DFT results

Q: What does r²SCAN+rVV10 give for Pb$_6$MgGe$_7$O$_{21}$ (R$\bar{3}$, No. 148)?
A: The net spin moment is 0.0 μ_B/atom.

Q: What does r²SCAN+U give for Mn$_3$O$_8$ (P$\bar{3}$, No. 147)?
A: The net spin moment is 0.5 μ_B/atom.

Task: estimate the GGA-PBE result for Zr$_2$NCl$_2$ (P$\bar{3}$m1, No. 164).
Answer: net spin moment 0.0 μ_B/atom

Q: What does r²SCAN give for YPd2Ga (Pnma)?
A: The net spin moment is 0.0 μ_B/atom.

Task: estimate the r²SCAN result for Hf2ZnAl3 (R-3m).
Answer: net spin moment 0.0 μ_B/atom

Task: estimate the r²SCAN result for RbScCl3 (Pnma).
Answer: net spin moment 0.0 μ_B/atom

Q: What does GGA-PBE give for KCu$_4$S$_3$ (P4/mmm, No. 123)?
A: The net spin moment is 0.0 μ_B/atom.

Task: estimate the r²SCAN result for GdPt$_3$B (P4mm, No. 99) (remark: the magnetic order is undecided).
Answer: net spin moment 0.0 μ_B/atom